Simulation summary

Calculations on Y2AlSi2 (space group Immm) (+1% biaxial strain in the (001) plane, other dimensions held) with LDA (VWN) yield a density of states within about 0.2 eV of the Fermi level of 0.507 states/eV per atom.
Calculations on ZrBe₅ (space group P6/mmm) with r2SCAN yield a volume of 10.4 Å³ per atom.
Calculations on Co3PdGeSi3 (space group R3) with r2SCAN yield an energy of formation of -0.28 eV per atom.
Calculations on BiLiS₂ (space group R-3m) (biaxial ε∥ = -1.5%, (0001) plane) with DD-r2SCANH yield a theoretical smallest direct gap of 2.308 eV.
With PBEsol, we obtain for AlCuTa (space group Imma) a lowest optical phonon at the zone centre (negative if imaginary) of 113.3 cm⁻¹, an electron-phonon coupling constant λ of 0.251 and an electrons' mean free path at 300 K of 6.815 nm.
Calculations on Cd2HgSTe2 (space group P3m1) with PBEsol yield a lowest optical phonon at the zone centre (negative if imaginary) of 21.13 cm⁻¹, a mean lattice thermal conductivity at 300 K of 1.640 W/(m K) and a lattice thermal conductivity along the c axis at 300 K of 1.491 W/(m K).
Calculations on AuAgCa₂O₄ (space group C2/m) with MS0 yield a volume of 14.0 Å³ per atom.
Calculations on Mo₂RuNb (space group P4/mmm) with PBEsol yield a bulk modulus of 263 GPa.
With r2SCAN, we obtain for RhBa₄AsBrCl (space group P2/m) a volume of 36.0 Å³ per atom.
Calculations on AlBN₂ (space group Pmc2₁) with PBEsol (remark: without LO-TO splitting) yield a top optical phonon of 1008 cm⁻¹.
Calculations on CdZn₂BeTe₄ (space group P-42m) with PBEsol+D3(BJ) yield a theoretical smallest direct gap of 1.290 eV.
With PBEsol, we obtain for Pb₃ZrHf₂ (space group Cmmm) a volume of 23.0 Å³ per atom.
Calculations on beta-cristobalite SiO₂ (space group I-42d) (biaxial ε∥ = +0.8%, (001) plane) with MACE-MPA-0 (machine-learned potential) yield an energy relative to the unstrained cell of 0.283 meV/atom and a mean in-plane stress, positive in tension of 0.359 GPa.
With GLLB-SC, we obtain for ZrTl₂Cl₄IBr (space group Cm) (+4.5% biaxial strain parallel to (001), zero out-of-plane strain) a theoretical smallest direct gap of 4.604 eV.
Calculations on AsSe₅F (space group P1) with rVV10 (remark: doubtful) yield a mean electron mass of 0.63 electron masses.
Calculations on NbTaLi₂O₆ (space group Imm2) with HSE06 yield an energy of formation of -2.64 eV per atom.